Computed values

| Compound | Symmetry | System | Theory | Remark | Result |
|---|---|---|---|---|---|
| anatase (TiO$_2$) | - | Ti-site Fe, total magnetic moment 5 μB for q = -1 and 4 μB for q = -2 | HSE06 + one-dimensional multiphonon theory | such values missed their lab check badly, and real capture can be far faster | direct multiphonon capture cross-section at 300 K (electron capture at charge -1) 2.2e-16 cm²; direct multiphonon capture cross-section at 150 K (electron capture at charge -1) 7.8e-17 cm²; direct multiphonon capture cross-section at 450 K (electron capture at charge -1) 5.5e-16 cm²; direct multiphonon capture coefficient at 300 K (electron capture at charge -1) 2.8e-09 cm³/s; activation energy of the capture cross-section near 300 K (electron capture at charge -1) 0.06 eV |
| diamond cubic Si | Fd-3m | Al on Si's site next to B on Si's site, net spin 1 μB at charge -1 and 0 μB at charge -2 | DD-r2SCAN + one-dimensional multiphonon theory with HSE06 coupling | the pair isn't bound at some charges; from an extrapolated curve; other routes probably dominate; such values missed their lab check badly, and real capture can be far faster | direct multiphonon capture cross-section at 300 K (hole capture at charge -2) 1.6e-15 cm² |
| α-quartz SiO$_2$ | - | F–Hf complex (F$_{\mathrm{O}}$–Hf$_{\mathrm{Si}}$), total magnetization (μB): 1 for q = 0, 0 for q = -1, metastable minimum for q = 0 | HSE06 + one-dimensional multiphonon theory | one charge is never the lowest (negative U); it has rearranged away from the named sites; one vibration describes it poorly; depends on where the coupling is taken; such values missed their lab check badly, and real capture can be far faster | direct multiphonon capture cross-section at 300 K (electron capture at charge 0) 1.5e-14 cm²; direct multiphonon capture cross-section at 150 K (electron capture at charge 0) 2.1e-14 cm²; direct multiphonon capture cross-section at 450 K (electron capture at charge 0) 1.2e-14 cm²; direct multiphonon capture coefficient at 300 K (electron capture at charge 0) 2.5e-07 cm³/s; activation energy of the capture cross-section near 300 K (electron capture at charge 0) -0.01 eV |
| rutile SnO2 | P42/mnm | Mg on Sn's site, net spin 3 μB at charge +1 and 2 μB at charge 0 | DD-r2SCAN + one-dimensional multiphonon theory with HSE06 coupling | the same atoms are lower as another defect; the spin is unsure; from an extrapolated curve; other routes probably dominate; such values missed their lab check badly, and real capture can be far faster | direct multiphonon capture cross-section at 300 K (electron capture at charge +1) 1.6e-22 cm² |
| monoclinic HfO$_2$ | P2$_1$/c | vacancy–H complex (Vac$_{\mathrm{O}}$–H$_{\mathrm{i}}$), 4-fold Hf-coordinated O site, mean distance 2.20 Å, total magnetic moment 1 μB for q = 0 and 0 μB for q = -1, metastable configuration for q = 0 | r2SCAN + one-dimensional multiphonon theory with HSE06 coupling | one charge is never the lowest (negative U); one vibration describes it poorly; from an extrapolated curve; other routes probably dominate; such values missed their lab check badly, and real capture can be far faster | direct multiphonon capture cross-section at 300 K (electron capture at charge 0) 1.5e-19 cm² |
| β-Ga2O3 | C2/m | Zr on Ga's site next to a vacancy of Ga, on the Ga site with 4 O neighbours at a mean 1.84 Å and the Ga site with 4 O neighbours at a mean 1.84 Å, net spin 2 μB at charge 0 and 1 μB at charge -1 | HISS + one-dimensional multiphonon theory with HSE06 coupling | it has rearranged away from the named sites; one charge is never the lowest (negative U); from an extrapolated curve; such values missed their lab check badly, and real capture can be far faster | direct multiphonon capture cross-section at 300 K (electron capture at charge 0) 1e-19 cm² |
| monoclinic ZrO$_2$ | P2$_1$/c | Zr-site Cu, total magnetic moment 0 μB for q = -1 and 1 μB for q = -2 | r2SCAN + one-dimensional multiphonon theory with HSE06 coupling | the spin is unsure; the host also self-traps holes; other routes probably dominate; such values missed their lab check badly, and real capture can be far faster | direct multiphonon capture cross-section at 300 K (hole capture at charge -2) 7.3e-16 cm² |
| bixbyite In$_2$O$_3$ | Ia$\bar{3}$ | Hf–vacancy complex (Hf$_{\mathrm{In}}$–Vac$_{\mathrm{O}}$), at the In site with 6 O neighbors (average distance 2.19 Å), spin moment 1 μB in the +2 charge state and 0 μB in the +1 charge state | r2SCAN + one-dimensional multiphonon theory with HSE06 coupling | the pair isn't bound at some charges; from an extrapolated curve; near or past the s-wave limit, so it only shows fast capture; such values missed their lab check badly, and real capture can be far faster | direct multiphonon capture cross-section at 300 K (electron capture at charge +2) 2.9e-13 cm² |
| AlN | - | interstitial Al, total magnetic moment 0 μB for q = +1 and 1 μB for q = 0 | HSE06 + one-dimensional multiphonon theory | other routes probably dominate; such values missed their lab check badly, and real capture can be far faster | direct multiphonon capture cross-section at 300 K (electron capture at charge +1) 7.6e-16 cm²; direct multiphonon capture cross-section at 150 K (electron capture at charge +1) 1.4e-15 cm²; direct multiphonon capture cross-section at 450 K (electron capture at charge +1) 5.5e-16 cm²; direct multiphonon capture coefficient at 300 K (electron capture at charge +1) 1.6e-08 cm³/s; activation energy of the capture cross-section near 300 K (electron capture at charge +1) -0.02 eV |
| GaN | - | Li–Mg complex (Li$_{\mathrm{Ga}}$–Mg$_{\mathrm{Ga}}$), total magnetic moment 2 μB for q = +1 and 1 μB for q = 0 | HSE06 + one-dimensional multiphonon theory | the same atoms are lower as another defect; from an extrapolated curve; other routes probably dominate; such values missed their lab check badly, and real capture can be far faster | direct multiphonon capture cross-section at 300 K (hole capture at charge 0) 4.4e-17 cm²; direct multiphonon capture cross-section at 150 K (hole capture at charge 0) 5.2e-17 cm²; direct multiphonon capture cross-section at 450 K (hole capture at charge 0) 4e-17 cm²; direct multiphonon capture coefficient at 300 K (hole capture at charge 0) 4.4e-10 cm³/s; activation energy of the capture cross-section near 300 K (hole capture at charge 0) -0.01 eV |
| 4H-SiC | P63mc | As on Si's site next to vanadium (V, which isn't a vacancy) on Si's site, on the hexagonal site of Si and the quasi-cubic site of Si, net spin 0 μB at charge +2 and 1 μB at charge +1 | HSE06 + one-dimensional multiphonon theory | the pair isn't bound at some charges; other routes probably dominate; such values missed their lab check badly, and real capture can be far faster | direct multiphonon capture cross-section at 300 K (hole capture at charge +1) 2.2e-20 cm²; direct multiphonon capture cross-section at 150 K (hole capture at charge +1) 3.6e-21 cm²; direct multiphonon capture cross-section at 450 K (hole capture at charge +1) 5.1e-20 cm²; direct multiphonon capture coefficient at 300 K (hole capture at charge +1) 2e-13 cm³/s; activation energy of the capture cross-section near 300 K (hole capture at charge +1) 0.06 eV |